Calculated properties

r2SCAN run on orthorhombic O4 Rb3 Re1 in Imm2 (remark: doubtful) finished: harmonic average of the effective mass of holes over crystal directions = 3.646 mₑ
r²SCAN+rVV10 run on tetragonal Ac2 Al1 Cr1 O6 in P4/mmm (remark: not the ground state) finished: m_e* = 0.73 mₑ
vdW-DF run on InSbSiTe4, sheet, on the lattice of InSbGeTe4 (remark: doubtful) finished: ionization potential (IP) = 4.51 eV
MACE-MPA-0 (machine-learned potential) run on In2BiO5 in C2/c finished: ΔH_f = -1.48 eV/atom
MS-PBEl run on monoclinic Ge2 H4 O2 S1 Se1 in Pc finished: computed energy gap = 2.53 eV
r2SCAN run on orthorhombic Ga3 In3 P1 Sb5 in Pmm2, (001) plane strained biaxially by -2.4% finished: atomic volume = 24.7 Å3/atom
MACE-MPA-0 (machine-learned potential) run on rhombohedral As1 H1 Sr1 Zn1 in R-3m finished: modulus of rigidity (Hill average) = 36.55 GPa, VRH-averaged elastic modulus E = 88.57 GPa, elastic constant C11 = 99.47 GPa, elastic constant C12 = 30.13 GPa, elastic constant C13 = 25.31 GPa, elastic constant C33 = 100.1 GPa
rev-vdW-DF2 run on tetragonal Co1 Fe4 Ga5 in P4/mmm finished: net magnetic moment μ = 0.22 μB per atom
PET-OMat-S (machine-learned potential) run on Cu8Ge in I4/mmm finished: modulus of rigidity (Hill average) = 40.40 GPa, VRH-averaged elastic modulus E = 109.6 GPa, elastic constant C11 = 199.7 GPa, elastic constant C12 = 67.28 GPa, elastic constant C13 = 113.7 GPa, elastic constant C33 = 152.4 GPa
PBEsol run on GdAG garnet, using the Gd3Ga5O12 cell parameters finished: average nearest-neighbour interatomic distance = 1.906 Å, average Al-site bond length (first coordination sphere) = 1.888 Å
PBEsol run on monoclinic Cs4 S3 Se2 Te1 in Cc, P1-ordered, unlike-pair fraction 62% finished: harmonic average of the effective mass of holes over crystal directions = 1.952 mₑ
PBE0 run on tetragonal Cs1 Ir1 O4 Rb2 in I-4m2 finished: highest spin magnetic moment among all atomic sites = 0.979 Bohr magnetons
EAM (force field) run on tetragonal Fe3 Ni12 Pt1 in P4/mmm finished: lowest q = 0 optical phonon frequency ν_opt (minus sign if imaginary) = 73.73 cm^-1
r2SCAN run on tetragonal Br4 Cl2 Ir1 K2 in I4/mmm finished: D(E) averaged from about 0.2 eV below to about 0.2 eV above E_F = 0.559 states/eV per atom, spin polarisation of the electronic states near the Fermi level = -89.15 %, highest spin magnetic moment among all atomic sites = 0.614 Bohr magnetons
SCAN run on Ta5Sb in Cmmm (remark: doubtful: it includes the strain energy of another functional's geometry) finished: total-energy difference E − E_P2/m = 1.45 meV/atom
PBEsol run on rhombohedral Bi1 S3 Sc1 in R3c, (0001) plane strained biaxially by -1% finished: computed energy gap = 1.46 eV
HSE06 run on orthorhombic titanium monotelluride in Cmcm finished: computed energy gap = 0.00 eV
r²SCAN+D3(BJ) run on trigonal Nb1 S6 Sn1 Ti1 in P-31c, using the HfNbSnS6 cell parameters (remark: doubtful: the average over energy may be far from the value at the Fermi level itself, and can even change the other way) finished: D(E) averaged from about 0.4 eV below to about 0.4 eV above E_F = 0.238 states/eV per atom
PBEsol run on trigonal Cd1 Mg2 O4 Zn1 in P3m1, +2.4% equibiaxial strain in (0001), other strain components zero (remark: doubtful) finished: average ε_∞ = 4.515, static refractive index n(0) averaged over directions = 2.125
SevenNet-l3i5 (machine-learned potential) run on rhombohedral Al3 As1 In1 Sb3 in R3m finished: lowest q = 0 optical phonon frequency ν_opt (minus sign if imaginary) = 34.68 cm^-1
r2SCAN run on ZrTaAl in P63/mmc finished: computed energy gap = 0.00 eV
HSE06 run on rhombohedral Mg4 Se5 Sn1 in R-3m, under +1.12% shear between [0001] and [11-20] (remark: doubtful) finished: m_e* = 0.27 mₑ
PBEsol+DMFT run on CaTaNbCo3 in I4/mmm finished: largest persistent d-electron local moment in the paramagnet = 0.721 Bohr magnetons, maximum instantaneous local moment of a d shell = 1.742 Bohr magnetons, m*/m_band = 1.698
MN15 run on Ga4GeSb2Te in Fmm2, Fmm2 order (remark: doubtful: it includes the strain energy of another functional's geometry) finished: configurational energy (I-42m ordering taken as zero) = 11.01 meV/atom
PET-OMat-S (machine-learned potential) run on tetragonal Fe4 Ni3 in I4/mmm, uniaxial ε_[001] = -3.6%, ε_⊥ = 0 finished: elastic strain energy = 12.04 meV/atom, uniaxial stress (+ tensile, − compressive) = -9.017 GPa
HSE06 run on tetragonal Ir2 Lu1 Ti2 in I4/mmm finished: atomic volume = 18.8 Å3/atom
HSE06 run on monoclinic Hg1 Mg5 O6 in C2/m finished: computed minimum direct band gap = 3.420 eV
r²SCANh run on monoclinic Ba5 Mg1 S1 Te5 in Cm finished: computed minimum direct band gap = 2.738 eV
HSE12 run on tetragonal Al5 Fe1 Hf1 in P4/mmm, pressure: 10 GPa finished: D(E) averaged from about 0.2 eV below to about 0.2 eV above E_F = 0.249 states/eV per atom
LDA run on tetragonal Cl4 Cs1 H2 Rb1 in I422, pressure: 1.5 GPa finished: m_e* = 0.41 mₑ
PET-MAD-S 1.6 (machine-learned potential) run on SrAgIn in P-62m finished: bulk elastic modulus = 39 GPa
WC run on orthorhombic Bi1 Ir1 Te1 in Pmn2_1 finished: computed energy gap = 0.00 eV